CuGa3P2Se2 [No. 115] was studied in r2SCAN, where its first-step mass loss due to Se release equals 16.0 %.
Within r2SCAN, Cu2HgGeSe2S2 [C2] is found to have a first-step mass loss due to Se release of 5.1 %.
Within r2SCAN, SrGa2Se4 (strontium selenogallate) [No. 66] is found to have a first-step mass loss due to Se release of 14.5 %.
Within r2SCAN, KNaSe3 [Cmc21] is found to have a first-step mass loss due to Se release of 13.2 %.